crystal, case, method, remark, result
α-cristobalite SiO2(101) with 4.9 single silanols per nm², "reaction O-Al(NMe2)2* + H2O → O-Al(NMe2)(OH)* + HNMe2 (co-reactant's ligand exchange; following O-H* + Al(NMe2)3 → O-Al(NMe2)2* + HNMe2; the grafted Al is bonded to one O and one OH of the surface), 1.63 nm² cell", r2SCAN+rVV10, not checked against measurements; includes a rearrangement of the surface, ΔE_ads of the pre-reaction complex (negative when bound) -0.86 eV
F-covered Si(110) with one adatom bound to each topmost Si, "etch step (*Si)(*SiF)2SiF + HCl(g) → (*Si)(*SiF)SiClF + *SiHF (HCl breaking the Si-Si chain bond), lateral cell size: 1.25 nm²", HSE06-D3(BJ)//r2SCAN+rVV10, not checked against measurements, ΔE_ads prior to reaction (< 0 when bound) -0.18 eV; relative energy of the product (separated reactants = 0) 0.19 eV